Computed values

compound	space group	system	functional	remark	result
2H-S2W	P6_3/mmc, No. 194	B_i	DD-RSH-CAM	a lower state may be missing; a further charge may be stable; this method missed its lab check	most positive stable charge 1 e
3R-MoS2	R3m	Cu on Mo's site	DD-RSH-CAM	this method missed its lab check	most positive stable charge 0.00 e
monoclinic O2Zr	P2_1/c, No. 14	Mn_Zr	DFT-HSE06	the carriers may be the host's own; a charge may not be stable; this method missed its lab check	most positive stable charge 3 e
monoclinic HfO2	P21/c	Si on Hf's site	DD-RSH-CAM	the carriers may be the host's own; a charge may not be stable; a further charge may be stable	most positive stable charge 4 e
corundum-type Ga2O3	-	F_O	DFT-HSE06	a further charge may be stable; this method missed its lab check	most positive stable charge 1 e; lowest stable defect charge state 0.00 e
α-O2Te	P4_12_12, No. 92	Mg_Te	DD-RSH-CAM	a further charge may be stable	most positive stable charge 0.00 e; lowest stable defect charge state -2 e
zinc-blende GaSb	-	Zr_Ga	DFT-HSE06	this method missed its lab check	most positive stable charge 1 e; lowest stable defect charge state -1 e
CuAu-I Ga0.5Al0.5As	-	Sb_Ga, chemically ordered alloy	DD-RSH-CAM	-	most positive stable charge 2 e